Ti2VC2 [R-3m] | r2SCAN meta-GGA (remark: the magnetic order is undecided) | net magnetization 0.14 μB per atom
Ag24 P23 Re1 S24 [#8] | r2SCAN meta-GGA (remark: the magnetic order is undecided) | net magnetization 0.03 μB per atom
Cu3 Nb1 Te4 [#121] | r²SCAN+rVV10 | net magnetization 0.00 μB per atom
Bi1 O3 Sc1 [#161] | r²SCANh | net magnetization 0.00 μB per atom
Li1 Nd2 Si2 [#127] | r2SCAN meta-GGA (remark: 4f moments left out) | net magnetization 0.17 μB per atom
ordered BiTe0.5S2.5 [#55] | r²SCAN+rVV10 | net magnetization 0.00 μB per atom
Se6 Tb5 [#12] | r²SCAN+rVV10 (remark: 4f moments left out) | net magnetization 0.00 μB per atom
RbRu2S2 [I4/mmm] | r²SCAN+rVV10 | net magnetization 0.00 μB per atom
Ir1 Zn1 [#187] | r2SCAN meta-GGA | net magnetization 0.00 μB per atom
CuZr12Sn3O32 [I-43m] | r2SCAN meta-GGA | net magnetization 0.00 μB per atom
PrMgSn [Pnma] | r2SCAN meta-GGA (remark: 4f moments left out) | net magnetization 0.23 μB per atom
Ca2 Mn1 P3 Pd7 [#119] | r2SCAN meta-GGA (remark: the magnetic order is undecided) | net magnetization 0.00 μB per atom
Gd2US5 [Pnma] | r2SCAN meta-GGA (remark: the magnetic order is undecided) | net magnetization 0.25 μB per atom
Ca4 Mn3 O10 [#61] | r²SCAN+U | net magnetization 0.00 μB per atom
modderite (CoAs) | r2SCAN meta-GGA | net magnetization 0.17 μB per atom
Ni15 O48 Os1 Sr16 [#8] | r²SCAN+U | net magnetization 0.00 μB per atom
Cr5 N6 [#193] | r²SCAN+U | net magnetization 0.00 μB per atom
ordered Mg0.8Hg0.2 [#87] | r2SCAN meta-GGA | net magnetization 0.00 μB per atom
Li2 Te3 Th1 [#12] | r²SCAN+rVV10 | net magnetization 0.00 μB per atom
As1 Ge32 Se31 [#221] | r2SCAN meta-GGA | net magnetization 0.00 μB per atom
Cr1 O24 Sc7 Y8 [#2] | r²SCAN0 (remark: the magnetic order is undecided) | net magnetization 0.07 μB per atom
C6 F26 Ir1 O6 Sb4 V1 [#1] | r²SCAN+rVV10 (remark: the magnetic order is undecided) | net magnetization 0.05 μB per atom
Li24 Nb7 O32 Ti1 [#8] | r2SCAN meta-GGA (remark: the magnetic order is undecided) | net magnetization 0.02 μB per atom
hcp Zn [P63/mmc] | r²SCAN+rVV10 | net magnetization 0.00 μB per atom
C15 ScAl2 [#227] | r²SCAN+rVV10 | net magnetization 0.00 μB per atom
Ag1 Al4 In1 Se8 [#216] | r2SCAN meta-GGA | net magnetization 0.00 μB per atom
Ca24 O32 Ti3 Zr1 [#221] | r²SCANh | net magnetization 0.00 μB per atom
Au1 Sb1 [#194] | r²SCAN+rVV10 | net magnetization 0.00 μB per atom
rock-salt LaN | r²SCAN+rVV10 | net magnetization 0.00 μB per atom
Ca1 Hf1 N2 [#166] | HSE06 hybrid DFT | net magnetization 0.00 μB per atom
Ca3 Ga2 N4 [#15] | r²SCAN+rVV10 | net magnetization 0.00 μB per atom
YPtBi [F-43m] | r²SCAN+rVV10 | net magnetization 0.00 μB per atom